Simulation summary

- Ga$_4$Ni$_8$TaZrSc$_2$ (No. 44): DFT-r2SCAN average volume per atom 14.0 A^3/atom
- Pd$_3$Mg intermetallic (No. 69): DFT (LDA) average volume per atom 14.5 A^3/atom